Computed values

1. V_As defect in the vicinity of the interface between HfO2 and the In-terminated (001) surface of InAs, 5.0 Å into the InAs from interface 1, the upper cation-terminated (001) face of InAs against HfO2, at a site bonded to 4 In: HSE06 (remark: one site in one model; one charge is only metastable; this method missed its lab check) defect transition level above the valence band of InAs for charge 0 → +1, without lattice relaxation after the transition 0.31 eV, E(q = +1, geometry of q = 0) − E(q = +1, relaxed geometry) 0.50 eV, ΔQ (+1/0) 9.1 amu^½ Å